| formula | symmetry | case | functional | remark | formation energy [eV] |
|---|---|---|---|---|---|
| Ga2InO6Sc | R3 | neutral Ga monovacancy (VGa) (site 2 of 2), 40-atom host supercell, chemical potentials taken from the elemental phases | PBEsol | - | 9.1 |
| Si7Sn | R3 | neutral Si monovacancy (VSi) (next to 3 Si), Si-rich environment, 32 atoms per supercell | MACE-MPA-0 (machine-learned potential) | - | 0.9 |
| AlAs3In2 | I-4m2 | neutral Al monovacancy (VAl), 30-atom host supercell, chemical potentials taken from the elemental phases | MACE-MPA-0 (machine-learned potential) | - | 2.4 |
| GeSiC2 | P3m1 | neutral C-on-Si antisite (site 2 of 2), 32-atom cell, from the pure elements | MACE-MPA-0 (machine-learned potential) | - | 4.4 |
| AlAsInSb | R3m | neutral Al antisite on the In site (AlIn), 28-atom host supercell, chemical potentials taken from the elemental phases | r2SCAN | doubtful: it includes the strain energy of another functional's geometry | -0.2 |
| SbNiO3 | R3 | neutral Sb-on-Ni antisite (site 1 of 2), 40-atom cell, from the pure elements | PBE | - | 1.4 |
| Cd3HgSSeTe2 | Cm | neutral Se monovacancy (VSe), 32-atom host supercell, chemical potentials taken from the elemental phases | r2SCAN+D3(BJ)-ATM | doubtful: it includes the strain energy of another functional's geometry | 2.2 |
| Mg2Cd2Se3Te | Pmm2 | neutral Cd-on-Te antisite, 32-atom cell, from the pure elements | MACE-MPA-0 (machine-learned potential) | - | 2.8 |
| Ba2I2O | Ibam | neutral I monovacancy (VI), 30-atom host supercell, chemical potentials taken from the elemental phases | r2SCAN+D4 | doubtful: it includes the strain energy of another functional's geometry | 4.1 |
| CsH2Rb | R-3m | neutral Cs monovacancy (VCs), 28-atom host supercell, chemical potentials taken from the elemental phases | PET-MAD-S 1.6+D3(BJ) (machine-learned potential) | - | 2.2 |
| rhombohedral Sb | R-3m | neutral H interstitial, 32-atom cell, from the pure elements | PBE | doubtful: it includes the strain energy of another functional's geometry | 1.1 |
| O9Pb3Ti2Zr | P4mm | neutral O monovacancy (VO) (site 2 of 6), 30-atom host supercell, chemical potentials taken from the elemental phases | MACE-MPA-0+D3(BJ) (machine-learned potential) | - | 4.8 |